DFT results

r2SCAN+rVV10 predicts that the reaction Hf(HCOO)4* + 4 H* (on O) → Hf vacancy holding 4 H + Hf(HCOO)4(g) at a top Hf atom (originally bonded to 5 O) on bare amorphous HfO2 (1.19 nm² cell) (remark: not checked against measurements; a state may be metastable; one patch of a glass that a learned potential made) has a desorption energy of the volatile etch product of 3.57 eV.
DD-RSH-CAM predicts that arsenic at an interstitial site in tetragonal lead(II) titanate (remark: a lower state may be missing; an unsure finite-size correction; this method missed its lab check) has a (3+/5+) level relative to the valence band maximum of 1.16 eV and a (3+/5+) level's depth below the conduction band minimum of 2.72 eV.
transition-state theory on PBEsol with r2SCAN+rVV10's prefactor predicts that a single adatom of Mo on Ta(110) with one quarter of its top-layer sites taken by Mg (remark: not checked against measurements; a lower route may have been missed; the adatom is metastable, as it's lower once it enters or rearranges the surface; the added element's arrangement is assumed; the prefactor is assumed, and may be tenfold off) has a per-path rate constant for adatom exchange with a surface atom at 25 °C of 3.7e-07 s⁻¹, a per-path rate constant for adatom exchange with a surface atom at 100 °C of 0.0029 s⁻¹, a per-path rate constant for adatom exchange with a surface atom at 250 °C of 79 s⁻¹ and a per-path rate constant for adatom exchange with a surface atom at 400 °C of 23000 s⁻¹.
rev-vdW-DF2 on r2SCAN+rVV10 geometries predicts that the reaction Si-N + H2S → Si-SH + H-N of one molecule with one Si-N bond in Si3N4 (amorphous) (at one 1.74 Å bond picked as typical, with the attacked Si bonded to 4 N, and the leaving N to 3 Si at angles of 109° and 130° to the bond) (remark: the same calculation in r2SCAN+rVV10 missed its lab check on reaction energies; a learned potential made the glass; other bonds change too; the attacked bond doesn't fully break) has an energy change on reaction, starting from the free gas and the gas-free glass (negative when favoured) of 2.48 eV.
r2SCAN+rVV10//rev-vdW-DF2 predicts that CH2CCH2 adsorbed on Al/Ir-terminated IrAl(110) (remark: the same calculation in rev-vdW-DF2 missed its lab check on binding energies) has a harmonic free energy of adsorption at 10 Pa and 200 °C of -0.65 eV, a harmonic free energy of adsorption at 10 Pa and 300 °C of -0.38 eV and a harmonic free energy of adsorption at 10 Pa and 400 °C of -0.11 eV.
HSE06+D3(BJ)//r2SCAN+rVV10 predicts that Ag_4/Si(100)-p(2×2), clean, asymmetric dimers (lowest form found, unreacted with the surface) (remark: the same calculation in r2SCAN+rVV10 missed its lab check; may include a change of the surface itself; the program warned about an electronic state) has an energy released per atom when isolated adatoms aggregate into the cluster (positive if exothermic) of 0.13 eV.
r2SCAN+rVV10 gives an unsupported 6-cation-layer ZrO2 (110) slab cleaved from the tetragonal P42/nmc phase (indexed on a 3.6 × 3.6 × 5.2 Å cell, with 2 × (O replaced by NH) on each face per 26 Å² cell) (remark: not checked against measurements; it may have no barrier to the lower form; only metastable) a deviation of the cation interplanar spacing d_1,2 from its bulk value (planes indexed from the surface, averaged over the two film surfaces) of -4.4 %, a deviation of the cation interplanar spacing d_2,3 from its bulk value (planes indexed from the surface, averaged over the two film surfaces) of 1.3 % and a deviation of the cation interplanar spacing d_3,4 from its bulk value (planes indexed from the surface, averaged over the two film surfaces) of 0.2 %.
DFT-PBEsol predicts that rhenium at the nickel position in β-nickel monoaluminide (remark: not checked against measurements) has a change in defect formation energy at -1.5% volumetric strain under hydrostatic deformation of 101 meV, a change in defect formation energy at +1.5% volumetric strain under hydrostatic deformation of -95 meV, a ΔEf at -2% biaxial strain in the (001) plane of 72 meV, a ΔEf at +2% biaxial strain in the (001) plane of -119 meV, a change in defect formation energy at -1% strain under uniaxial stress along [100] of 11 meV and a change in defect formation energy at +1% strain under uniaxial stress along [100] of -16 meV.
B2GP-PLYP-D3(BJ)//ωB97X-D3(BJ) gives the gas-phase dissociative electron attachment e⁻ + Fe(C2Me2)(CO)3 → Fe(C2Me2)(CO)2⁻ + CO (C2Me2: 2-butyne) (remark: not checked against measurements; the double hybrid and the other functionals disagree) a minimum energy thermochemically required for the reaction at 0 K of 1.34 eV.
RPBE ΔSCF on r2SCAN+rVV10 geometries predicts that an O atom (bonded to C and Hf; one of 2 alike) of intact adsorbed Hf(OMe)4 on Ru(0001) with a quarter monolayer of atomic oxygen adsorbed at hcp hollows in a (2×2) arrangement (coverage 0.99 per nm²) (remark: its lab check passed, but had no case like this) has an EB(O 1s) (EF = 0, calibrated to one experimental line) of 531.08 eV.
PBEsol ΔSCF on r2SCAN+rVV10 geometries predicts that a C atom (bonded to 3 H and Si; one of 3 alike) of intact adsorbed SiMe3Cl on clean Rh(111) surface (coverage 1.01 per nm²) (remark: its lab check passed, but had no case like this; at best metastable, as a reacted form is lower; the hole is probably overscreened in this small cell) has an EB(C 1s) (EF = 0, calibrated to one experimental line) of 283.97 eV.
optB88-vdW//rev-vdW-DF2 predicts that the bond scission of adsorbed CH3CH(CH3)NCHCNC(CH2)CH3 that gives CH3CH(CH3)NCHCNC(CH2)CH2* and H* on nickel (111) (remark: the same calculation in rev-vdW-DF2 missed its lab check) has a forward barrier Ea,fwd, referenced to the adsorbed reactant of 0.58 eV.